First-principles data

Formula	Space group	Case	Method	Remark	Result
Co2FeAl	Fm-3m	Ge substituting for Fe, 1 in 8	HSE06 hybrid DFT	-	substitution energy E_sub 0.8 eV
Ag1 Bi1 Sn1	R3̄m	(101̄1) slab, 11.5 Å thick film	GGA-PBEsol	-	average DOS within approximately ±0.2 eV of the Fermi level 0.405 states/eV per atom
tetragonal SiS₂	-	tungsten substitutional on silicon (W_Si), substitution level 1/8	r2SCAN0	-	calculated electronic gap between occupied and empty levels 2.095 eV
ordered Mg₂SeI₀.₅Br₁.₅	Cm	-	r2SCAN+D3(BJ)	-	calculated bandgap energy 3.5 eV
In2AsSb	C2/m	(010) surface, 10.1 Å film	DFT-LDA	-	average DOS within approximately ±0.2 eV of the Fermi level 0.333 states/eV per atom
In1 Pd2	C2/m	(1 1 0) slab, 3.7 Å thick film	PET-OMAD-S (machine-learned potential)	-	specific surface energy 1.5 J m⁻²
Hf1 S4 Se2 Sn2	C2/m	isolated sheet, layer number N = 1	r2SCAN+rVV10	doubtful: it includes the strain energy of another functional's geometry	heat of formation -0.8 eV/atom
Al1 As2 Ga2 N1	Cm	(0 1 0) slab, 5.6 Å thick film	MACE-MPA-0 (machine-learned potential)	-	specific surface energy 0.5 J m⁻²